Calculated properties

Q: What does HSE give for Zr2Ni2GeSb (I-42d)?
A: The density of states within about 0.4 eV of the Fermi level is 0.302 states/eV per atom.

Task: estimate the HSEsol result for K2 O4 U1(001) surface (I4/mmm) (slab thickness = 13.2 Å).
Answer: ionization energy 4.85 eV

Q: What does r²SCAN give for a freestanding sheet of Br6 Ca2 Mn1?
A: The ionization energy is 6.87 eV.

Q: What does WC give for Co1 Mg4 (Pm-3m)?
A: The density of states within about 0.4 eV of the Fermi level is 0.576 states/eV per atom.